Crystal; Space group; System; Theory; Remark; E_surf [J m-2]
(100)-oriented LaCuNiGe2 surface; #119; 6.3-Å-thick slab; PBEsol; -; 1.52
Sc2NiAs; Amm2; (010) surface, 3.7 Å film; BEEF-vdW; doubtful: it includes the strain energy of another functional's geometry; 1.51
Ti3WRu2; P4/mmm; (110) surface, 4.3 Å film; MS0; doubtful: it includes the strain energy of another functional's geometry; 2.67
(100)-oriented RhAl8 surface; #139; 16.8-Å-thick slab; MACE-MPA-0 (machine-learned potential); -; 0.92
(100)-oriented AgIn2AsSe2 surface; #119; 10.7-Å-thick slab; PET-OMAD-S (machine-learned potential); -; 0.43
(10-11)-oriented D019 WIr3 surface; -; 12.9-Å-thick slab; r²SCAN; -; 3.46
(110)-oriented Y5RuCu4 surface; #123; 9.6-Å-thick slab; PET-OMAD-S (machine-learned potential); -; 1.07
(001)-oriented Sr3Au2Ga4 surface; #12; 16.9-Å-thick slab; r²SCAN; -; 0.55
(110)-oriented Ag4CuAl3 surface; #10; 4.9-Å-thick slab; EAM (force field); doubtful: the cells may differ in a second way, such as a distortion that only some of them made, so their differences needn't come from the stated change; 1.05
(10-10)-oriented PbSe surface; #194; 7.3-Å-thick slab; HSE12+SOC; doubtful: it includes the strain energy of another functional's geometry; 0.18
(11-20)-oriented delafossite SmCuO2 surface; -; 3.6-Å-thick slab; PBEsol+SOC; -; 0.76
ScGaN2; R-3m; (10-10) surface, 5.4 Å film; GAM; doubtful: it includes the strain energy of another functional's geometry; 0.92
RbCuTe3; C2/c; (001) surface, 11.5 Å film; r2SCAN+SOC; -; 0.25
(100)-oriented YTaAl surface; #129; 8.1-Å-thick slab; PET-OMAD-S (machine-learned potential); -; 1.59
(100)-oriented Na3TaS4 surface; #121; 12.3-Å-thick slab; r2SCAN+SOC; doubtful: it includes the strain energy of another functional's geometry; 0.40
(101)-oriented Y3Pt2Ni surface; #123; 13.0-Å-thick slab; HISS; doubtful: it includes the strain energy of another functional's geometry; 1.40
BaZrO3; R-3c; (10-10) surface, 5.1 Å film; PBEsol; -; 1.21
(11-20)-oriented RbHS surface; #160; 12.9-Å-thick slab; HSE12s; doubtful: it includes the strain energy of another functional's geometry; 0.19
(101)-oriented U3Si surface; #140; 9.7-Å-thick slab; MACE-MPA-0 (machine-learned potential); -; 1.62
(10-10)-oriented TiRhP surface; #189; 21.5-Å-thick slab; PBEsol; -; 2.55
(001)-oriented Zr3NbN3 surface; #63; 4.6-Å-thick slab; HSE06; doubtful: it includes the strain energy of another functional's geometry; 1.66
(11-20)-oriented ZrNbAlC surface; #187; 6.3-Å-thick slab; PBEsol; -; 2.44
(010)-oriented TiAl5 surface; #12; 17.1-Å-thick slab; rev-vdW-DF2; doubtful: it includes the strain energy of another functional's geometry; 0.99
Fe4CoAl; P4/mmm; (110) surface, 7.9 Å film; r²SCAN; -; 2.22
(110)-oriented MgPtIn surface; #216; 13.4-Å-thick slab; mBEEF; doubtful: it includes the strain energy of another functional's geometry; 0.97
(0001)-oriented V2Mo2Al3 surface; #166; 12.3-Å-thick slab; r²SCAN; -; 2.17
(010)-oriented Sc2CoSiGe surface; #12; 5.9-Å-thick slab; GAM; doubtful: it includes the strain energy of another functional's geometry; 2.02
(10-11)-oriented hexagonal Ta2N surface; #162; 10.0-Å-thick slab; vdW-DF-cx; doubtful: it includes the strain energy of another functional's geometry; 3.49
(100)-oriented K2MgGeS4 surface; #5; 3.5-Å-thick slab; HSE06; -; 0.33
HfZr3N4; P4/mmm; (110) surface, 6.8 Å film; PET-OMAD-S (machine-learned potential); -; 1.41
(11-20)-oriented CsLiTlBi surface; #160; 4.9-Å-thick slab; r2SCAN+SOC; doubtful: it includes the strain energy of another functional's geometry; 0.26
(110)-oriented MgRuRhSi surface; #216; 6.3-Å-thick slab; BEEF-vdW; doubtful: it includes the strain energy of another functional's geometry; 1.75